Crystal & Space group & System & Theory & Remark & Isotropic hyperfine coupling A_iso of the ⁷³Ge nucleus [MHz] & ⁷³Ge axial hyperfine parameter b (defined by A∥ = a + 2b) [MHz] \\
\hline
zinc-blende Si₀.₅Ge₀.₅ & F4̄3m, cubic & vacancy-H pair (V_Si–Hᵢ), an ordered alloy, charge 0, spin 1/2, about Cs symmetry, nucleus: Ge with 4 Si at 2.40 to 2.41 Å, 3.96 Å from the atom with the most spin, mean of 2 alike & DD-PBE0 on HSE06 geometries & the isotropic part lacks core polarization & -10.3 & -2.19 \\